Simulation summary

We ran PBEsol on PtNi₃Ge₂ [P4mm] and found that its theoretical band gap is 0.00 eV.
We ran HSE06 on V5Ge [Cmmm] and found that its theoretical band gap is 0.00 eV.
We ran PBEsol on TaZrWMo [F-43m] and found that its volume is 17.2 Å³/atom.
When BaCa₂As₂ [P-3m1] is calculated with revM11, the theoretical smallest direct gap is 6.779 eV.
When Na₃H₂F [I4/mmm] is calculated with evGW0@r2SCAN, the theoretical smallest direct gap is 8.435 eV.
We ran PBEsol on Nb2As [I4/mmm] and found that its theoretical band gap is 0.00 eV.
We ran PET-OMat-S (machine-learned potential) on Y2Co2RhSn [C2/m] and found that its bulk modulus is 116 GPa.
We ran PBEsol on TaZn₆Al [P4/mmm] and found that its elastic constant C33 is 156.0 GPa, its elastic constant C44 is 64.76 GPa, its Poisson's ratio (Hill average) is 0.279, its longitudinal speed of sound in a polycrystal is 4.707 km/s, its transverse speed of sound in a polycrystal is 2.606 km/s and its elastic Debye temperature is 354.3 K.